α-cristobalite SiO2(101) with 4.9 single silanols per nm², reaction O-Zr(C5H5)(OH)2* + H2O → O-Zr(OH)3* + CpH (co-reactant's ligand exchange; following O-H* + ZrCp(NMe2)3 → O-Zr(C5H5)(NMe2)2* + HNMe2 and then O-Zr(C5H5)(NMe2)2* + H2O → O-Zr(C5H5)(NMe2)(OH)* + HNMe2 and then O-Zr(C5H5)(NMe2)(OH)* + H2O → O-Zr(C5H5)(OH)2* + HNMe2; the grafted Zr is bonded to one O of the surface), 1.63 nm² cell / transition-state theory on HSE06-D3(BJ)//r2SCAN+rVV10 with a ωB97M-V cluster correction (remark: r2SCAN+rVV10 missed its lab check on barriers; a higher saddle may lie on the way; a lower path may exist) / log10 of the gas-surface reaction rate per available site (s⁻¹) at a reactant partial pressure of 1 Torr and 100 °C: -3.8 / log10 of the gas-surface reaction rate per available site (s⁻¹) at a reactant partial pressure of 1 Torr and 200 °C: -2.6 / log10 of the gas-surface reaction rate per available site (s⁻¹) at a reactant partial pressure of 1 Torr and 300 °C: -1.8 / log10 of the gas-surface reaction rate per available site (s⁻¹) at a reactant partial pressure of 1 Torr and 400 °C: -1.2 / log10(k/s⁻¹) from the adsorbed state at 100 °C: -2.0 / log10(k/s⁻¹) from the adsorbed state at 200 °C: 1.2
Ge(100)-(2×1):F with one F per dimer atom, etch step (*Ge)2(*GeF)GeF + H2O(g) → (*Ge)2(*GeF)Ge(OH) + HF(g) (H2O replacing F), simulation cell of 1.28 nm² / transition-state theory on RPBE//r2SCAN+rVV10 (remark: r2SCAN+rVV10 missed its lab check on barriers) / log10 of the forward rate per vacant site (s⁻¹) from the gas at a reactant partial pressure of 1 Torr and 25 °C: -7.9 / log10 of the forward rate per vacant site (s⁻¹) from the gas at a reactant partial pressure of 1 Torr and 250 °C: -3.7 / log10 of the forward rate per vacant site (s⁻¹) from the gas at a reactant partial pressure of 1 Torr and 600 °C: -1.4 / log10(k/s⁻¹) for barrier crossing from the adsorbed state at 25 °C: 0.4
Si(100)-2×1 saturated with coadsorbed OH and H (one pair per dimer, all OH on one side of the row), reaction O-H* + Si2Cl6 → O-Si(SiCl3)Cl2* + HCl (first ligand exchange; SiCl3 = trichlorosilyl), in-plane supercell area of 1.18 nm² / transition-state theory on rev-vdW-DF2//r2SCAN+rVV10 (remark: r2SCAN+rVV10 missed its lab check on barriers; a higher saddle may lie on the way; a lower path may exist) / log10 of the gas-surface reaction rate per available site (s⁻¹) at a reactant partial pressure of 1 Torr and 100 °C: 0.6 / log10 of the gas-surface reaction rate per available site (s⁻¹) at a reactant partial pressure of 1 Torr and 200 °C: 0.3 / log10 of the gas-surface reaction rate per available site (s⁻¹) at a reactant partial pressure of 1 Torr and 300 °C: 0.1 / log10 of the gas-surface reaction rate per available site (s⁻¹) at a reactant partial pressure of 1 Torr and 400 °C: 0.0 / log10(k/s⁻¹) from the adsorbed state at 100 °C: 6.2 / log10(k/s⁻¹) from the adsorbed state at 200 °C: 7.4